{"formula": "AlBN2", "sg": "Pmc21", "xc": "HSE06@PBE", "calculated energy band gap [eV]": 5.55}
{"formula": "Sr2GaTaO6", "sg": "I4/m", "case": "(100) surface, 8.3 Å film", "xc": "HSE03", "calculated energy band gap [eV]": 4.25}
{"formula": "CoCuAl4", "sg": "P4/mmm", "case": "neutral Cu vacancy, 24-atom cell, from the pure elements", "xc": "MACE-MPA-0 (machine-learned potential)", "formation enthalpy [eV]": 0.62}
{"formula": "K2O6BrCl", "sg": "R3m", "case": "I at the Cl position, 1 in every 4 substituted", "xc": "r2SCAN+rVV10", "calculated largest E_g near the Fermi energy [eV]": 3.923, "calculated highest occupied to lowest unoccupied eigenvalue gap [eV]": 3.923}